First-principles data

compound	case	functional	remark	result
the reaction Ir(MeCp)(cod)* → Ir(cod)* + (MeCp)* on Ir(111)	cod: 1,5-cyclooctadiene	harmonic transition-state theory on r²SCAN+rVV10//rev-vdW-DF2	the same calculation in rev-vdW-DF2 missed its lab check on barriers; the saddle is mainly another motion than the bond's breaking	log₁₀ of the forward rate constant k<sub>f</sub> (s⁻¹) at 200 °C 4.0; log₁₀ of the forward rate constant k<sub>f</sub> (s⁻¹) at 300 °C 5.6; log₁₀ of the forward rate constant k<sub>f</sub> (s⁻¹) at 400 °C 6.8; log₁₀(k_−1/s⁻¹), reverse step, per site with θ = 1 for each reacting adsorbate, T = 300 °C -20.8; log10 γ at 300 °C, γ = reaction probability per gas-surface collision 0.0
breakdown of CCCHCHCC already adsorbed on Al/Ni-terminated NiAl(110) into CCHCHCC* and adsorbed C	-	harmonic transition-state theory on optB88-vdW//rev-vdW-DF2	the same calculation in rev-vdW-DF2 missed its lab check on barriers	log₁₀ of the forward rate constant k<sub>f</sub> (s⁻¹) at 200 °C -6.3; log₁₀ of the forward rate constant k<sub>f</sub> (s⁻¹) at 300 °C -3.0; log₁₀ of the forward rate constant k<sub>f</sub> (s⁻¹) at 400 °C -0.7; log₁₀(k_−1/s⁻¹), reverse step, per site with θ = 1 for each reacting adsorbate, T = 300 °C 1.6
the reaction Al(CH3)3Cl* + TiCpCl2* → Ti(CH3)CpCl2* + Al(CH3)2Cl* on Al-terminated γ-TiAl(110)	-	harmonic transition-state theory on r²SCAN+rVV10//rev-vdW-DF2	the same calculation in rev-vdW-DF2 missed its lab check on barriers; the energy of spin polarization is rev-vdW-DF2's; a lower minimum lies just before the saddle; only an estimate, as no saddle converged; the slab's lower magnetic state isn't used	200 °C forward rate constant per site at unit coverages, log10(k/s⁻¹) -3.1; 300 °C forward rate constant per site at unit coverages, log10(k/s⁻¹) 0.0; 400 °C forward rate constant per site at unit coverages, log10(k/s⁻¹) 2.2
the reaction AlCl2I* → AlClI* + Cl* on Al/Sc-terminated Al3Sc(111)	-	harmonic transition-state theory on optB88-vdW//rev-vdW-DF2	the same calculation in rev-vdW-DF2 missed its lab check on barriers	log₁₀ of the forward rate constant k<sub>f</sub> (s⁻¹) at 200 °C 9.4; log₁₀ of the forward rate constant k<sub>f</sub> (s⁻¹) at 300 °C 10.0; log₁₀ of the forward rate constant k<sub>f</sub> (s⁻¹) at 400 °C 10.4; log₁₀(k_−1/s⁻¹), reverse step, per site with θ = 1 for each reacting adsorbate, T = 300 °C 10.0; log10 γ at 300 °C, γ = reaction probability per gas-surface collision 0.0
adsorbed TiF<sub>4</sub> + adsorbed H → adsorbed TiF<sub>3</sub> + adsorbed HF on Si-terminated C54-TiSi<sub>2</sub>(111)	-	harmonic transition-state theory on optB88-vdW//rev-vdW-DF2	the same calculation in rev-vdW-DF2 missed its lab check on barriers; the saddle is only one stage's, and another may be higher; DFT didn't follow the whole path	200 °C forward rate constant per site at unit coverages, log10(k/s⁻¹) -3.1; 300 °C forward rate constant per site at unit coverages, log10(k/s⁻¹) -0.4; 400 °C forward rate constant per site at unit coverages, log10(k/s⁻¹) 1.5; log₁₀(k_−1/s⁻¹), reverse step, per site with θ = 1 for each reacting adsorbate, T = 300 °C 8.1
the reaction Si2H6* + Cl* → SiH3SiH2* + HCl* on Si-terminated Mo3Si(110)	-	harmonic transition-state theory on RPBE//rev-vdW-DF2	an adsorbate has partly split	200 °C forward rate constant per site at unit coverages, log10(k/s⁻¹) 7.7; 300 °C forward rate constant per site at unit coverages, log10(k/s⁻¹) 8.6; 400 °C forward rate constant per site at unit coverages, log10(k/s⁻¹) 9.2; log₁₀(k_−1/s⁻¹), reverse step, per site with θ = 1 for each reacting adsorbate, T = 300 °C 11.2
scission of chemisorbed CH<sub>2</sub>C(CH<sub>2</sub>)CCH into adsorbed CH<sub>2</sub>C(CH)CCH and adsorbed H on CsCl-type RuSi(110) with Ru/Si termination	-	harmonic transition-state theory on RPBE//rev-vdW-DF2	-	log₁₀ of the forward rate constant k<sub>f</sub> (s⁻¹) at 200 °C 7.4; log₁₀ of the forward rate constant k<sub>f</sub> (s⁻¹) at 300 °C 8.5; log₁₀ of the forward rate constant k<sub>f</sub> (s⁻¹) at 400 °C 9.3; log₁₀(k_−1/s⁻¹), reverse step, per site with θ = 1 for each reacting adsorbate, T = 300 °C 11.6
RuO(acac)* → Ru(acac)* + O* on the Ru(10-15) surface	acac: acetylacetonate	harmonic transition-state theory on RPBE//rev-vdW-DF2	-	log₁₀ of the forward rate constant k<sub>f</sub> (s⁻¹) at 200 °C 6.8; log₁₀ of the forward rate constant k<sub>f</sub> (s⁻¹) at 300 °C 7.9; log₁₀ of the forward rate constant k<sub>f</sub> (s⁻¹) at 400 °C 8.7; log₁₀(k_−1/s⁻¹), reverse step, per site with θ = 1 for each reacting adsorbate, T = 300 °C 5.1